First-principles data

We ran DD-r2SCANH with spin-orbit coupling on rhombohedral Li8PbO6 (R-3) and found that its energy by which the lowest direct gap exceeds the band gap with the DD-r2SCANH functional is 0.10 eV.
When tetragonal RhAsO4 (I41md) is calculated with DD-r2SCANH with spin-orbit coupling, the energy by which the lowest direct gap exceeds the band gap with the DD-r2SCANH functional is 0.29 eV.
We ran DD-r2SCANH with spin-orbit coupling on CdZnGe2O6 (R-3) and found that its energy by which the lowest direct gap exceeds the band gap with the DD-r2SCANH functional is 0.17 eV.
We ran DD-r2SCANH with spin-orbit coupling on monoclinic Cs4MoO5 (C2) and found that its energy by which the lowest direct gap exceeds the band gap with the DD-r2SCANH functional is 0.12 eV.
When trigonal CdSnTeO6 (P312) is calculated with DD-r2SCANH with spin-orbit coupling, the energy by which the lowest direct gap exceeds the band gap with the DD-r2SCANH functional is 0.47 eV.
When CaSnN2 (P63/mmc) is calculated with DD-r2SCANH with spin-orbit coupling, the energy by which the lowest direct gap exceeds the band gap with the DD-r2SCANH functional is 0.00 eV.
When orthorhombic BiMgO(BO3) (Pnma) is calculated with DD-r2SCANH with spin-orbit coupling, the energy by which the lowest direct gap exceeds the band gap with the DD-r2SCANH functional is 0.14 eV.
We ran DD-r2SCANH with spin-orbit coupling on CaMoTeO6 (P-421m) and found that its energy by which the lowest direct gap exceeds the band gap with the DD-r2SCANH functional is 0.03 eV.
We ran DD-r2SCANH with spin-orbit coupling on monoclinic Cs2HI3Cl2 (C2/m) and found that its energy by which the lowest direct gap exceeds the band gap with the DD-r2SCANH functional is 0.11 eV.